We ran HSE on BaGd2MgO5 (#127) and found that its theoretical minimum direct energy gap is 3.99 eV and its theoretical band gap including spin-orbit coupling is 3.99 eV.
We ran HSE on Cs2Ti4O9 (#12) and found that its theoretical minimum direct energy gap is 4.84 eV and its theoretical band gap including spin-orbit coupling is 4.75 eV.
When Pb5Zr3Ti2O15 (#8) is calculated with HSE, the theoretical minimum direct energy gap is 3.88 eV, the theoretical band gap including spin-orbit coupling is 3.64 eV, the crystal density is 7.92 g/cm3 and the decomposition energy ΔEd (compound minus competing phases) is 42 meV/atom.
We ran HSE on TiNb3O6 (R-3) and found that its theoretical minimum direct energy gap is 1.54 eV.
When LaGaTeO6 (P-31c) is calculated with HSE, the theoretical minimum direct energy gap is 5.35 eV.
When Ta3TeI4Br3 (#156) (spin-restricted) is calculated with HSE06+D3, the theoretical minimum direct energy gap is 1.27 eV and the crystal density is 7.63 g/cm3.
We ran HSE on PtSnS (#198) and found that its theoretical minimum direct energy gap is 1.47 eV.
When Al2BiP (#122) is calculated with HSE, the theoretical minimum direct energy gap is 1.45 eV and the theoretical band gap including spin-orbit coupling is 1.17 eV.